Within r2SCAN, Ta2N (tantalum heminitride) (space group P-3m1, #164) (remark: not checked against measurements) is found to have a PDOS_Ta-p(E_F)/ΣPDOS(E_F) of 1 %, a Ta d contribution to the projected density of states at the Fermi level of 91 % and a PDOS_N-p(E_F)/ΣPDOS(E_F) of 7 %.
Within r2SCAN+rVV10, the reaction Mg-O-H* + Hf(NMe2)4 → Mg-O-Hf(NMe2)3* + HNMe2 (next cycle's ligand exchange; following O-H* + MgCp2 → O-Mg(C5H5)* + CpH and then O-Mg(C5H5)* + H2O → O-Mg(OH)* + CpH; the grafted Mg is bonded to two O and one OH of the surface) on hydroxylated α-cristobalite SiO2(101) with 4.9 single silanols per nm² (in-plane supercell area 1.63 nm²) (remark: the reference surface relaxed to a lower form) is found to have a d_Hf-O (new bond, final state) of 1.89 Å.
A Cu(i) center in HfZrO4 (hafnium zirconate) (space group P-1, #2) (ordered phase of the alloy) was studied in r2SCAN (remark: the spin is unsure; a lower state may be missing), where its number of unpaired electrons in the +3 charge state equals 0.0, its number of unpaired electrons in the +2 charge state equals 1, its number of unpaired electrons in the +1 charge state equals 0.0, its number of unpaired electrons in the -1 charge state equals 0.0 and its Cu local moment for q = +2 (PAW sphere) equals 0.56 Bohr magnetons.
the reaction SiFI2* → SiI2* + F* on Si-terminated IrSi(011) (axes b < a < c) was studied in rev-vdW-DF2 (remark: not checked against measurements), where its surface reaction energy ΔE, each adsorbate in its own cell equals -0.60 eV.
the gas-phase dissociation [AlBr3]2 → AlBr3 + AlBr3 was studied in PBE0-D3(BJ)//ωB97X-D3(BJ) (remark: not checked against measurements), where its 0 K bond dissociation energy equals 1.32 eV.
Within r2SCAN, the H(i)–O(i) pair in zinc-blende GeSi (space group F-43m, #216) (an ordered alloy, charge +1, C1 symmetry, local vibrational mode: the highest of 5 found about its light atoms, mainly a stretch of O-H) (remark: further local modes may be missing) is found to have a vibrational frequency in the harmonic approximation of 3416 1/cm, a harmonic wavenumber for a supercell of 64 lattice sites with single-k-point sampling of 3410 1/cm, a harmonic vibrational frequency of the deuterated defect (H → D) of 2487 1/cm and an ω_harm (¹⁶O→¹⁸O at defect O) of 3404 1/cm.
The removal of one surface atom as MoF6(g) on Mo(110) slab, initially bare, with F surface coverage of 7.2 atoms per square nanometre (0.84 nm² slab cell) was studied in rev-vdW-DF2//r2SCAN+rVV10 (remark: not checked against measurements; an upper bound), where its energy cost of removal at the easiest site found, with any ligands abstracted from the surface equals 8.29 eV.
1/3[-1-123](11-22) slip in Hf (hafnium metal) (space group P63/mmc, #194) was studied in LDA on r2SCAN geometries (remark: not checked against measurements), where its unstable SFE with out-of-plane relaxation only equals 1225 mJ/m².